First-principles data

r2SCAN+rVV10 gives CdEr₂Os (space group P4/mmm, tetragonal) (remark: 4f moments left out) a total magnetic moment per atom of 0.0 μB per atom.
r2SCAN+rVV10 predicts that As₃Ge₂Sn (space group C2/m, monoclinic) has a total magnetic moment per atom of 0.0 μB per atom.
r²SCAN gives CsNO₃Os (space group Pnma, orthorhombic) a total magnetic moment per atom of 0.0 μB per atom.
r2SCAN+rVV10 predicts that Ge₃STe₂ (space group P3̄m1, trigonal) has a total magnetic moment per atom of 0.0 μB per atom.
r2SCAN+rVV10 predicts that BNa₃S₃ (space group C2/c, monoclinic) has a total magnetic moment per atom of 0.0 μB per atom.
r2SCAN+rVV10 predicts that B₂CaH₁₀N₂ (space group C2, monoclinic) has a total magnetic moment per atom of 0.0 μB per atom.
r2SCAN+rVV10 gives ordered CuGaTe₀.₅S₁.₅ (space group C2, monoclinic) a total magnetic moment per atom of 0.0 μB per atom.
r2SCAN+rVV10 gives CaCuY (space group Cmcm, orthorhombic) a total magnetic moment per atom of 0.0 μB per atom.
r²SCAN predicts that BeRu₂Si (space group Fm3̄m, cubic) has a total magnetic moment per atom of 0.0 μB per atom.
r2SCAN+rVV10 predicts that MgGeSb2 (space group I-42d) has a total magnetic moment per atom of 0.0 μB per atom.
r2SCAN+rVV10 predicts that Hg2NpO4 (space group P-1) has a total magnetic moment per atom of 0.0 μB per atom.
r²SCAN predicts that La₃PtSi₃ (space group Imm2, orthorhombic) (remark: the magnetic order is undecided) has a total magnetic moment per atom of 0.1 μB per atom.
r²SCAN gives pyrochlore Lu₂O₇Sn₂ a total magnetic moment per atom of 0.0 μB per atom.
r2SCAN+U+rVV10 predicts that Cu₇FeO₃₂V₈ (space group Cm, monoclinic) (remark: the magnetic order is undecided) has a total magnetic moment per atom of 0.1 μB per atom.
r²SCAN predicts that MgPtIn (space group F-43m) has a total magnetic moment per atom of 0.0 μB per atom.
r²SCAN predicts that La3AlC3 (space group P21/c) has a total magnetic moment per atom of 0.0 μB per atom.